Simulation summary

r2SCAN+rVV10 predicts that the hydroxylated monoclinic HfO₂(001) surface bearing 7.6 bridging OH/nm², after 7.6 OH/nm² were substituted by F (1.05 nm² supercell) (remark: from a provisional projection) has a mean ICOHP per F–Hf bond, added F with 2 Hf neighbours of -4.04 eV and a mean BO(F–Hf) by ICOBI, added F bonded to 2 Hf of 0.41.